First-principles data

Crystal & Symmetry & System & Functional & Remark & Result \\
\hline
LaBiO2Se & P21/m & -1.5% uniaxial strain along [001] & PBEsol & - & lowest zone-center optical phonon frequency (negative if imaginary) 65.38 cm⁻¹; orientationally averaged electronic relative permittivity ε_r,∞ 7.390; long-wavelength refractive index n_∞ averaged over polarisation directions 2.719 \\
MgAl₂GeN₄ & I4̄2m & - & vdW-DF-cx & - & average volume per atom 11 Å3/atom \\
NbPt₃S₈ & P3̄m1 & on the lattice of NbSn3S8 & HSE06 & - & density of states within about 0.4 eV of the Fermi energy 0.275 states/eV per atom \\
CdPt₂In & Pmm2 & - & HISS & - & density of states within about 0.2 eV of the Fermi energy 0.228 states/eV per atom; average v_F 13.28 10⁵ m/s \\
KNa₂CdH₅ & Immm & - & r²SCAN & - & enthalpy of formation -0.1 eV per atom \\
ScAuSe₂ & R3̄m & - & r2SCANh & - & calculated band gap E_g 1.7 eV \\
Na₃BiSb₂Te₆ & C2/m & - & r²SCAN & doubtful & orientationally averaged electronic relative permittivity ε_r,∞ 13.19; long-wavelength refractive index n_∞ averaged over polarisation directions 3.631 \\
Fr₂AgBiBr₅Cl & I4mm & - & GAM & doubtful: it includes the strain energy of another functional's geometry & enthalpy of formation -1.2 eV per atom \\